Calculated properties

O at an interstitial site in amorphous InGaZnO4 formed by cooling at 3 K/ps, site forming a peroxide in charge state 0, one O bonded to Ga (1.92 Å) and In (2.22 Å), the other to Ga (1.94 Å) and In (2.14 Å) by HISS (remark: a learned potential made the glass; not checked against measurements, and a related check on crystals missed; a single hole may be bound too weakly; one site in one model) -> acceptor level (0/1-) below E_c 0.67 eV, double acceptor level (1-/2-) below E_c 1.40 eV, acceptor level (0/1-) above E_v 2.83 eV, double acceptor level (1-/2-) above E_v 2.10 eV
otherwise H-covered Si(110), band of the Si-H stretch of SiH bonded to three Si (3 modes per cell) at the reacting site before the step SiH2Cl* → SiH* + HCl(g) (at two bonded surface atoms (Si-SiH2Cl and Si-H)), 1.3 nm² cell by r²SCAN+rVV10 (remark: not checked against measurements; this method's intensities are noisy on Si and Ge, and weak ones by twofold or more) -> infrared intensity per cell for polarization perpendicular to the surface 23 km/mol
amorphous indium gallium zinc oxide with an atomic ratio of In:Ga:Zn = 2:1:1, O atom (bonded to 1 In, 1 Ga and 1 Zn; 3.68 Å from the defect) at an O vacancy holding two H (charge +2; as one H on metal and a hydroxyl; the missing O was bonded to 1 In, 1 Ga and 2 Zn; nearest metals In at 1.8 Å, Zn at 2.0 Å, Zn at 2.2 Å, Ga at 2.4 Å and Zn at 3.6 Å) by HSE06 on r²SCAN geometries (remark: such values missed their lab check; a learned potential made the glass) -> nuclear quadrupole coupling constant C_Q of ¹⁷O -4.33 MHz
(101) face of alpha-cristobalite SiO2 carrying 4.9 hydroxyls per square nanometre as single silanols, surface O atom (bonded to Si, and to Hf of the adsorbate; 0.4 Å below the adsorbate-free surface's top heavy atom) beside the adsorbed product of the step O-H* + HfCp(NMe2)3 → O-Hf(NMe2)3* + CpH, surface coverage 0.61 nm⁻² by r²SCAN ΔSCF on r²SCAN+rVV10 geometries (remark: its lab check passed, but had no case like this; the product may have lower forms) -> O 1s binding energy (referenced to the vacuum level of the adsorbate-free surface, calibrated to one measured line) 536.38 eV, O 1s relative binding energy (substrate line set to zero) -1.59 eV, O 1s initial-state shift vs. the substrate line -0.93 eV, final-state contribution to the O 1s core-level shift relative to the substrate peak -0.66 eV
corundum (Al2O3), Br(i), in the lowest-energy configuration along its migration path by HSE06 (remark: not checked against measurements) -> lowest principal elastic dipole moment at charge -1 and E_F = E_v (positive sign: defect expands the lattice) 27.7 eV, middle eigenvalue of the elastic dipole tensor, charge state -1, E_F at the valence band maximum (positive for lattice expansion) 45.4 eV, highest principal component of the elastic dipole tensor, P_max (charge state -1, Fermi level at the valence band maximum, positive for expansion of the host) 61.2 eV
Co in #194, decohesion at a (0001) layer of iron atoms substituting for cobalt, Γ_Fe = 4.78 nm⁻² (1 per 4 primitive 2D cells), cell charge q = 0, cleaved between atomic planes spaced by 1.98 Å by r²SCAN+rVV10 on rescaled PBEsol geometries (remark: not checked against measurements) -> ideal work of separation to form two relaxed surfaces 5.12 J/m2
a C dangling bond (backed by three C, a C on a Si site of the top layer) near the interface of SiO2 on the polar faces of 4H-SiC (model 4), 0.9 Å into the 4H-SiC from interface 1, the Si face, (0001), of 4H-SiC against SiO2, total charge +1, reaction: C-H + H on an anion → bare C + H2 by HISS (remark: one path at one site in one model; the reactants have a lower arrangement; the same calculation in HSE06 missed its lab check) -> energy of the initial state relative to the neutral dangling bond alone, H2 in the gas and a hole at the valence edge of 4H-SiC -2.75 eV
gas-phase HI activation by Co(CO)3 through oxidative addition to yield CoHI(CO)3 by PBE0-D3(BJ)//ωB97X-D3(BJ) (remark: the same calculation in ωB97M-V missed its lab check on activation energies) -> activation enthalpy at 298 K relative to the separated reactants on the doublet surface -27.0 kJ/mol
Al1 Ti1 in #123, unsupported nanowire of diameter 0.76 nm with its axis along [110], made, indices of the four-atom cell, 8 atoms per repeat, as Al4Ti4 by PBEsol on rescaled r²SCAN geometries (remark: not checked against measurements) -> energy per atom relative to the bulk crystal at 0 K 1.154 eV atom⁻¹, effective surface energy γ_eff at 0 K (excess energy per nominal area) 2.22 J/m2
the Σ3 (111)[1-10] symmetric tilt grain boundary in CsCl-type NiAl, pulled along its normal at 0 K with the lateral lattice held, 32-site bicrystal 4.0 Å across at its narrowest with boundaries 14 Å apart, 450 eV cutoff, strain counted from the clean bicrystal's length by r2SCAN -> distance between the Al-Ni neighbours that the load stretches most (at 0% strain) 2.58 Å, distance from the center of the largest void to the nearest nucleus at 0% strain 1.9 Å
amorphous indium gallium zinc oxide with an atomic ratio of In:Ga:Zn = 1:1:4, Zn atom (bonded to 4 O at 1.95 to 2.08 Å), no defects, quench #4 by r2SCAN (remark: such values missed their lab check; a learned potential made the glass) -> C_Q(⁶⁷Zn) 16.6 MHz, asymmetry parameter η of the electric field gradient tensor 0.15
freestanding (010)-oriented antipolar Pbca HfO2 thin film with a thickness of 6 cation layers, ε_∥ = -3% (biaxial), both faces clean, (hkl) in the 10.0 × 5.2 × 5.0 Å setting by r²SCAN+rVV10 (remark: not checked against measurements) -> mean interplanar spacing of cation planes 1 and 2 over both film surfaces, indexed from each surface inwards 2.704 Å, mean interplanar spacing of cation planes 2 and 3 over both film surfaces, indexed from each surface inwards 2.676 Å, mean interplanar spacing of cation planes 3 and 4 over both film surfaces, indexed from each surface inwards 2.658 Å
proton bound to O at the 180° domain wall on (11-20) in R3c LiNbO3, Y wall, defect charge +1, fractional position (0.875, 0.25, 0.625) in the non-polar parent's rhombohedral cell, areal density one defect per 82 Å² by r²SCAN+rVV10 (remark: not checked against measurements; uncorrected for its images' field, which can attract the wall) -> energy barrier for the domain wall to step through the defect in the easier direction 0.031 eV, energy barrier for the domain wall to step through the defect in the harder direction 0.125 eV, highest overall energy barrier for domain-wall motion past the defect in the easier direction 0.570 eV, overall barrier to wall passage through the defect, higher-barrier direction 0.625 eV
bare Ru(0001), reaction C4H10O3P* + H2O → BuPO3H2 + OH* at a full inhibitor layer of butylphosphonic acid (bound by BuPO3H2 → PC4H10O3* + ½ H2; 5.7 per nm²), 1.57 nm² cell by r²SCAN+rVV10 (remark: this method missed its lab check on layers' densities and losses; a higher saddle may lie on the way; a lower path may exist) -> saddle-point energy relative to the isolated reactants 1.11 eV
splitting of surface-bound NH into hydrogen and nitrogen adatoms on the (110) face of molybdenum already carrying 7.1 NH per square nanometer, 1.12 nm² of surface per periodic cell by r²SCAN+rVV10//rev-vdW-DF2 (remark: the same calculation in rev-vdW-DF2 missed its lab check on clean surfaces' barriers; the layer has a lower arrangement that the search missed; the layer rearranges into a higher form than its reference, and a lower one may exist; the search may have missed a lower arrangement of the layer) -> reverse E_a relative to isolated adsorbed products 1.57 eV, change in transition-state energy from the clean surface, with both energies relative to the gas 0.46 eV
adsorbate-free Rh (111) facet, Ru atom (in O3Ru; bonded to 3 O, and to Rh of the surface) of reacted RuO4 (split into O3Ru (on Rh) and O (on Rh)), surface coverage 1.01 nm⁻² by r²SCAN ΔSCF on r²SCAN+rVV10 geometries (remark: its lab check passed, but had no case like this; its calibration, in a metal, may not carry over; other products may be lower; less sure for a transition metal in a compound) -> Ru 3d5/2 core-level binding energy relative to E_F (calibrated against one experimental peak) 281.95 eV